Calculated properties

Calculations on solid C4H14N2Si2 (SMILES CN(C)N1[SiH2]CC[SiH2]1) (4 formula units per primitive cell of the P21/c molecular crystal) with rev-vdW-DF2 (remark: this method missed its lab check on differences between like compounds; this functional's sublimation energies depend on the pseudopotentials) yield a static sublimation energy (no vibrations) of 76.6 kJ/mol, a sublimation enthalpy at 298 K of 71.9 kJ/mol, an energy to separate the crystal into unrelaxed molecules of 77.5 kJ/mol and an energy change of a free molecule on relaxing from its shape in the crystal of -0.9 kJ/mol.

Calculations on the third intermediate in the aqueous cleavage of the Si-N bond of Si(NH2)2(OH)-NHSiH3 (a cluster model of silicon nitride) by H2O2 (keeping its O-O bond) (3 further explicit waters, etchant at 1 mol/L, associative path; at this point: adduct) with ωB97M-V/SMD//B3LYP-D4 yield a Si-N Wiberg bond order (bond to the leaving group) of 0.42, an intrinsic atomic orbital charge on the central Si of 1.74 e and an intrinsic atomic orbital charge on the leaving N of -0.94 e.